First-principles data

We ran HSE06 on r²SCAN geometries on an In atom (neighbours O at 2.07, 2.08, 2.09 and 2.15 Å; nearest metal Ga at 3.12 Å; 2.27 Å from the defect) at an O vacancy (charge +1; the missing O was bonded to 3 In; nearest metals In at 2.0 Å, In at 2.3 Å, In at 2.4 Å, Ga at 3.3 Å and Ga at 3.7 Å) in low-density amorphous structure of InGaZnO4 at 4.75 grams per cubic centimetre (remark: a learned potential made the glass; this form is never the stable one in HSE06) and found that its net s spin on the atom (in its PAW sphere) is 0.021 electrons, its net p spin on the atom (in its PAW sphere) is 0.020 electrons and its net d spin on the atom (in its PAW sphere) is 0.012 electrons. When an O atom (neighbours Zn at 1.95 Å (which has 4 O), Ga at 2.14 Å (5 O), In at 2.19 Å (6 O), In at 2.24 Å (6 O); H at 2.24 Å; 2.24 Å from the defect) at interstitial H (charge 0; as H on metal; nearest metals Zn at 1.7 Å, In at 2.6 Å, In at 2.7 Å, Zn at 3.0 Å and Ga at 3.0 Å) in a-InGaZnO (In:Ga:Zn = 3:1:2) is calculated with LAK on r²SCAN geometries (remark: a learned potential made the glass; the structure isn't a minimum in HSE06; this form is never the stable one in HSE06), the net s spin on the atom (in its PAW sphere) is 0.005 electrons and the net p spin on the atom (in its PAW sphere) is 0.089 electrons. When an O atom (neighbours Ga at 1.84 Å (which has 4 O), Zn at 1.88 Å (3 O), Zn at 1.97 Å (5 O); 2.45 Å from the defect) at interstitial H (charge 0; as H on metal; nearest metals Zn at 1.7 Å, Zn at 1.7 Å, Ga at 2.8 Å, Zn at 2.8 Å and Zn at 3.1 Å) in a-InGaZnO (In:Ga:Zn = 1:3:6) is calculated with HSE06 on r²SCAN geometries (remark: a learned potential made the glass; the structure isn't a minimum in HSE06; this form is never the stable one in HSE06), the net s spin on the atom (in its PAW sphere) is 0.004 electrons and the net p spin on the atom (in its PAW sphere) is 0.115 electrons. We ran LAK on r²SCAN geometries on a Ga atom (neighbours O at 1.82, 1.83 and 1.88 Å; nearest metal Zn at 2.63 Å; 2.72 Å from the defect) with the most spin in its sphere at an O vacancy holding one H (charge 0; as H on metal; the missing O was bonded to 1 Ga and 2 Zn; nearest metals Zn at 1.5 Å, Zn at 2.1 Å, Ga at 2.7 Å, Ga at 3.0 Å and Ga at 3.4 Å) in Ga-Zn-O in the amorphous phase (Ga:Zn at. ratio 1:1) (remark: a learned potential made the glass; this form is never the stable one in HSE06) and found that its net s spin on the atom (in its PAW sphere) is 0.091 electrons, its net p spin on the atom (in its PAW sphere) is 0.105 electrons and its net d spin on the atom (in its PAW sphere) is 0.012 electrons. When an H atom (neighbours Zn at 1.67 Å (which has 3 O), Zn at 1.68 Å (4 O); nearest O at 2.91 and 2.95 Å) at an O vacancy holding one H (charge 0; as H on metal; the missing O was bonded to 1 In and 2 Zn; nearest metals Zn at 1.8 Å, Zn at 2.2 Å, Zn at 2.8 Å, In at 3.0 Å and Zn at 3.3 Å) in a-InGaZnO (In:Ga:Zn = 1:1:2) is calculated with LAK on r²SCAN geometries (remark: a learned potential made the glass; it may ionize in a larger cell; this form is never the stable one in HSE06), the net s spin on the atom (in its PAW sphere) is 0.008 electrons. When an O atom (neighbours Zn at 1.86 Å (which has 2 O), Ga at 1.87 Å (5 O), Zn at 1.97 Å (4 O); 1.79 Å from the defect) at an O vacancy holding one H (charge 0; as H on metal; the missing O was bonded to 2 Ga and 1 Zn; nearest metals Zn at 1.4 Å, Ga at 1.9 Å, Ga at 2.3 Å, Zn at 3.1 Å and Zn at 3.7 Å) in a-InGaZnO (In:Ga:Zn = 1:3:2) is calculated with LAK on r²SCAN geometries (remark: a learned potential made the glass; this form is never the stable one in HSE06), the net s spin on the atom (in its PAW sphere) is 0.004 electrons and the net p spin on the atom (in its PAW sphere) is 0.073 electrons.